Formula; System; Method; Remark; Result
α-cristobalite SiO2(101) with 4.9 single silanols per nm²; "band of the Si-O stretch of O bonded to Hf and Si (mixed with the Hf-O stretch of O bonded to Hf and Si; one mode per cell) at the reacting site before the step Hf-O-H* + HfCl4 → Hf-O-HfCl3* + HCl (earlier: HfCl4 binds at O-H and loses Cl as HCl, then H2O replaces the grafted group's Cl with OH, releasing HCl (three times)), 1.6 nm² cell"; GGA-PBEsol; not checked against measurements; IR intensity per cell with the field normal to the surface 250 km/mol
AlN(10-10) surface with each top-layer Al capped by one NH2 and each top-layer N by one H; band of the wag of CH2 bonded to C and N (2 modes per cell) at the reacting site after the step N-H* + Hf(NEtMe)4 → N-Hf(NEtMe)3* + HNEtMe, 0.9 nm² cell; r2SCAN+rVV10; "not checked against measurements; noisy force constants; the product may have lower forms"; IR intensity per cell with the field normal to the surface 0.3 km/mol
NH2/NH-terminated β-Si3N4(10-10) (4.5 NH2 nm⁻², 4.5 NH nm⁻²); "band of the bend of NH bonded to two Si (mixed with the antisymmetric Si-N stretch of NH bonded to two Si; 5 modes per cell) at the reacting site after the step N-H* + HfCl4 → N-HfCl3* + HCl, 1.3 nm² cell"; r2SCAN+rVV10; "not checked against measurements; the product may have lower forms"; IR intensity per cell with the field normal to the surface 2.6 km/mol
amorphous InGaZnO4 with 6.9 OH per nm²; "band of the Ga-O stretch of OH bonded to Ga (mixed with the Al-C stretch of CH3 bonded to Al; the higher in wavenumber of 2 such; 2 modes per cell) at the reacting site after the step O-H* + O-AlMe2* → (O)2AlMe* + CH4 (earlier: AlMe3 monomer binds at O-H and loses Me as CH4), 1.2 nm² cell"; rev-vdW-DF2; "not checked against measurements; one small patch, and a learned potential made the glass; the product may have lower forms"; IR intensity per cell with the field normal to the surface 13 km/mol
bare La2O3(0001) in its hexagonal phase; "band of the C-H stretch of CH3 bonded to N (the 3rd highest in wavenumber of 3 such; one mode per cell) at the reacting site after the step SiMe3(NMe2) → SiMe3* + NMe2*, 1.2 nm² cell"; GGA-PBEsol; "not checked against measurements; the product may have lower forms; rough, from few k-points"; integrated IR absorption intensity per cell, summed over both in-plane polarisations 290 km/mol
pristine Ru(0001); "band of the in-plane vibration of H bonded to three Ru (the lower in wavenumber of 2 such; 3 modes per cell) at the reacting site before the step SiH2* → SiH* + H* (earlier: SiH4 dissociates at its bond to H, then the fragment gives H to the face), 1.0 nm² cell"; rev-vdW-DF2; "not checked against measurements; one H had left the Si atom beforehand, which the equation doesn't show"; IR intensity per cell with the field normal to the surface 0.0 km/mol
otherwise H-covered Si(001)-2×1; "band of the Si-O stretch of OH bonded to Si (mixed with the bend of OH bonded to Si; motion of the slab's own bonds; the higher in wavenumber of 2 such; one mode per cell) at the reacting site after the step H2O(g) → OH* + H* (at the two atoms of one dimer (bare Si and bare Ge)), 2.4 nm² cell"; r2SCAN+rVV10; "not checked against measurements; the product may have lower forms"; IR intensity per cell with the field normal to the surface 0.4 km/mol
hydroxylated α-Al2O3(0001), with 15.3 bridging OH per nm²; band of the symmetric C-H stretch of CH2 bonded to C and Si (one mode per cell) at the reacting site after the step O-H* + Si(nPr)Cl3 → O-Si(nPr)Cl2* + HCl, 1.4 nm² cell; rev-vdW-DF2; "not checked against measurements; the product may have lower forms"; IR intensity per cell with the field normal to the surface 3.2 km/mol
amorphous HfO2 with a surface OH density of 6.7 nm⁻²; "band of the bend of OH bonded to two Hf (the 3rd highest in wavenumber of 7 such; one mode per cell) at the reacting site after the step O-HfCl3* + H2O → O-HfCl2(OH)* + HCl (earlier: HfCl4 binds at O-H and loses Cl as HCl), 1.2 nm² cell"; rev-vdW-DF2; "not checked against measurements; one small patch, and a learned potential made the glass; the product may have lower forms"; IR intensity per cell with the field normal to the surface 2.7 km/mol
hydroxyl-covered monoclinic ZrO2(-111) with 4.5 bridged OH groups per nm²; band of the O-H stretch of OH bonded to Hf and two Zr (one mode per cell) at the reacting site before the step O-H* + O-HfCl3* → (O)2HfCl2* + HCl (earlier: HfCl4 binds at O-H and loses Cl as HCl), 1.3 nm² cell; r2SCAN+rVV10; not checked against measurements; IR intensity per cell with the field normal to the surface 9.7 km/mol
pristine Rh(111); "band of the C-C stretch of CH bonded to two C and Rh (mixed with the bend of CH bonded to two C and Rh; skeletal bend at CH bonded to two C and Rh; the 3rd highest in wavenumber of 3 such; one mode per cell) at the reacting site after the step RuCp2 → Ru(C5H5)* + C5H5*, 1.0 nm² cell"; rev-vdW-DF2; "not checked against measurements; the product may have lower forms"; IR intensity per cell with the field normal to the surface 0.1 km/mol
pristine Mo(110); "band of the C-H stretch of CH2 bonded to C and two Mo (the higher in wavenumber of 2 such; one mode per cell) at the reacting site after the step Et* → CH2=CH2* + H* (earlier: Et is adsorbed alone), 1.1 nm² cell"; GGA-PBEsol; "not checked against measurements; the product may have lower forms"; IR intensity per cell with the field normal to the surface 0.4 km/mol
pristine W(110); "band of the antisymmetric W-C stretch of C bonded to O and three W (mixed with the symmetric W-O stretch of O bonded to C and two W; the higher in wavenumber of 2 such; one mode per cell) at the reacting site after the step Mo(CO)6 → Mo(CO)5* + CO*, 1.1 nm² cell"; GGA-PBEsol; "not checked against measurements; the product may have lower forms"; IR intensity per cell with the field normal to the surface 0.0 km/mol
otherwise H-covered Si0.25Ge0.75(001)-2×1; band of the wag of BH2 bonded to two Si (one mode per cell) at the reacting site after the step B2H6(g) → BH3* + BH3(g) (at the two atoms of one dimer (bare Si and bare Si)), 2.5 nm² cell; r2SCAN+rVV10; "not checked against measurements; the product may have lower forms"; IR intensity per cell with the field normal to the surface 2.6 km/mol